Fe2AlB2 MAB phase, Zn_Al, with 10% zinc / PBEsol / density of states within about 0.4 eV of the Fermi level: 0.496 states/eV per atom / spin polarisation near the Fermi level: -5.31 % / net spin moment of the cell: 23.97 μB / largest spin moment on one atom: 1.220 μB
Zr4PtCu [P4/mmm, #123] / PBEsol / density of states within about 0.4 eV of the Fermi level: 0.724 states/eV per atom
V3Ni [Pm-3n], Mn substituting for Ni, 1 in 8 / r2SCAN+rVV10 / substitution energy: 0.1 eV
LaIr4Ge6, (001) film, thickness ≈ 9 Å, indices referred to the ordered cell, Pb substituted for the outermost Ge / HSE12s+SOC / calculated band gap: 0.0 eV